First-principles data

At the DFT-PBE level, ZnIn2TeSe3 (Cm) (remark: doubtful: it includes the strain energy of another functional's geometry) shows an energy relative to the composition-weighted average of ZnIn₂Se₄ and ZnIn₂Te₄ in their I4̄2m forms of 5.982 meV per atom. At the DFT-PBEsol level, the (101) surface of SnSi2 (I41/amd) (12.0 Å film, hydrogen-capped) shows a valence band maximum below the vacuum level of 4.33 eV. At the DFT-PBE level, a neutral vacancy on the Te sublattice in STaTe (I4̄m2, #119) (24-atom supercell, referenced to the pure elements) (remark: doubtful: it includes the strain energy of another functional's geometry) shows a defect formation enthalpy ΔHf of 1.08 eV. At the DFT (LDA) level, a two-dimensional crystal of BiSbSe₃ (R3m, #160) (1L) shows an E_vac − E_CBM of 5.12 eV. According to SevenNet-0 (machine-learned potential), the (110) surface of Pt3NiS4 (Pmmm) (12.0 Å film) has a surface energy of 0.43 J m-2. At the PBE+D3(BJ) level, HfZrTaSe6 (Cm) shows an E_f of -1.14 eV atom⁻¹. According to LAK, a (001)-oriented tetragonal gamma-AlLiO₂ surface (6.3 Å thick) (remark: doubtful: it includes the strain energy of another functional's geometry) has a surface energy of 1.79 J m-2. According to r2SCAN+rVV10, GeN₄Sn₂ (R3m, #160) (remark: doubtful: it includes the strain energy of another functional's geometry) has an E_f of 0.03 eV atom⁻¹. According to DFT-PBEsol, the (110) surface plane of ScNbGa₂ intermetallic (P4/mmm, #123) (6.1 Å thick) has a surface energy of 1.43 J m-2. According to DFT-PBE, a (100)-oriented ordered ReSi₀.₅Ge₀.₅ surface (P2₁, #4) (14.6 Å thick) has a surface energy of 1.86 J m-2. At the HSE06@PBE level, the (010) surface of AlB2N3 (Cm) (7.9 Å film) shows a calculated bandgap of 3.61 eV. At the DFT-r2SCAN level, Ge₄Si₂W₃ (Fmm2, #42) (remark: doubtful: it includes the strain energy of another functional's geometry) shows an E_f of 0.01 eV atom⁻¹. According to DFT (LDA), N substituting for O (next to 2 Ca and 2 Hf) in CaHf₂O₅ (calcium hafnium oxide) (Cmcm, #63) (sublattice concentration 1/20) has a lattice parameter along the a axis of 3.897 angstrom, a cell length b of 10.61 angstrom, a c lattice constant of 10.84 angstrom, an avg. dopant–NN distance (4 neighbors) of 2.241 angstrom and a lattice volume change on a per-atom basis of 0.630 %. At the PBE+D3(BJ) level, CdI2-type HfS₂ shows a direction-averaged hole mass mh (harmonic mean) of 0.657 m_0. At the PBE+D3(BJ) level, a two-dimensional crystal of CdI2-type I₂Mg (number of layers: 3) shows a valence band maximum below the vacuum level of 6.32 eV. According to DFT (LDA), a neutral Ga vacancy in Hf6FeGa2 (P-62m) (27-atom cell, from the pure elements) (remark: doubtful: it includes the strain energy of another functional's geometry) has a defect formation enthalpy ΔHf of 3.38 eV. At the DFT-PBEsol level, Ru2GeSi (P21) shows a lowest optical phonon frequency at Γ (imaginary shown as negative) of 136.1 cm-1. According to EAM (force field), Ag2CuAl (I-4m2) has a Hill shear modulus of 37.74 GPa, an E_Hill of 102.7 GPa, an elastic stiffness constant C11 of 151.8 GPa, an elastic stiffness constant C12 of 111.8 GPa, an elastic stiffness constant C13 of 107.0 GPa and an elastic stiffness constant C33 of 154.2 GPa. According to DFT-PBEsol, chalcopyrite CuGaSe₂ has a lattice parameter along the a axis of 5.568 angstrom and a c lattice constant of 11.07 angstrom. In the lab, it shows a = 5.61, c = 11 Å (chalcopyrite, 298 K). At the SCAN level, a (001)-oriented BaO₃Te surface (P2₁/m, #11) (6.8 Å thick) shows a valence band maximum below the vacuum level of 5.34 eV. According to DFT-PBEsol, the (010) surface of GeSi5 (Imm2) (5.8 Å film, hydrogen-capped) has an E_vac − E_CBM of 3.33 eV. According to DFT (LDA), neutral Co on the Fe site (next to 3 Co, 6 Fe, 3 Ni and 2 Pt) in Fe₃CoPtNi intermetallic (P3m1, #156) (36-atom simulation cell) (remark: doubtful) has a total magnetization of the cell of 57.58 Bohr magnetons. At the revTPSS level, Ga₃InP₃Sb (P1, #1) shows a direction-averaged hole mass mh (harmonic mean) of 0.137 m_0. At the PET-MAD-S 1.6 (machine-learned potential) level, neutral Se on the S site in ordered PtS₀.₄Se₁.₆ (P3̄m1, #164) (45-atom supercell, referenced to the pure elements) (remark: doubtful: it includes the strain energy of another functional's geometry) shows a defect formation enthalpy ΔHf of 0.05 eV.